compound & case & functional & remark & result \\
\hline
the Σ9 (111)/(-1-15)[1-10] asymmetric tilt grain boundary in bcc Mo & - & r²SCAN & not checked against measurements & ideal work of separation 4.34 J m-2 \\
the Σ29 (730)[001] symmetric tilt grain boundary in fcc Al & - & RPBE & not checked against measurements & ideal work of separation 1.35 J m-2 \\
Σ29(520) symmetric tilt grain boundary about the [001] axis in fcc Cu & - & r²SCAN & not checked against measurements & ideal work of separation 2.78 J m-2 \\
(102) twin plane in monoclinic HfO2 & - & r²SCAN & not checked against measurements & ideal work of separation 2.18 J m-2 \\
Σ = 11 (995)/(-3 -3 13) asymmetrical tilt boundary about the [1-10] axis in f.c.c. rhodium & - & r²SCAN & not checked against measurements; a lower structure may exist; the work of separation may be too high; may not be converged; may depend on the cell's size & ideal work of separation 4.16 J m-2 \\
Σ25 (430)[001] symmetric tilt grain boundary in fluorite CoSi2 & - & PBEsol & not checked against measurements; may include another fault beside the boundary; a lower structure may exist; may depend on the cell's size & ideal work of separation 3.19 J m-2 \\
C11b-phase MoSi2 bicrystal boundary of symmetric tilt type, with grain boundary plane (203) and rotation axis [010] & - & PBEsol & not checked against measurements & ideal work of separation 3.53 J m-2 \\
bcc Mo(110) / 7.2 Cl atoms per nm² / hcp Ru(0001) junction & stack order bottom → top, 14:15 coincidence-lattice match, strained by at most 1.4%, twist angle 11° between consecutive crystals' close-packed rows & r²SCAN & this method missed its lab check; an idealized interface; a lower structure may exist & W_sep (weakest cleavage plane) 2.04 J m-2 \\
Σ9 (111)/(-1-15)[1-10] asymmetric tilt grain boundary in bcc Nb & - & PBEsol & not checked against measurements; may depend on the cell's size & ideal work of separation 3.95 J m-2 \\
(21-34) twin boundary in A3 Os & - & RPBE & not checked against measurements & ideal work of separation 4.83 J m-2 \\
the Σ37 (743)[-111] symmetric tilt grain boundary in CsCl-type NiAl & - & PBEsol & not checked against measurements; a lower structure may exist; may depend on the cell's size & ideal work of separation 3.33 J m-2 \\
the fcc Ir(111) / 6.9 C atoms per nm² / fcc Ir(111) junction & listed from the bottom up, close-packed rows parallel, the two leads aligned & RPBE & the same calculation in r2SCAN missed its lab check; an idealized interface & W_sep (weakest cleavage plane) 2.69 J m-2 \\
MnP-type NiSi(010)–N–MnP-type NiSi(010) junction with 7 N atoms per nm² & stacking from bottom to top, close-packed rows parallel & r²SCAN & this method missed its lab check; an idealized interface & W_sep (weakest cleavage plane) 2.32 J m-2 \\
Σ5 (001) twist grain boundary in rock-salt TaC & - & PBEsol & not checked against measurements & ideal work of separation 1.11 J m-2 \\
Σ97 (978)[11-2] symmetric tilt grain boundary in bcc W & - & PBEsol & not checked against measurements & ideal work of separation 5.28 J m-2 \\
Σ51 (551)[1-10] symmetric tilt grain boundary in CsCl-type IrAl & - & PBEsol & not checked against measurements & ideal work of separation 3.27 J m-2 \\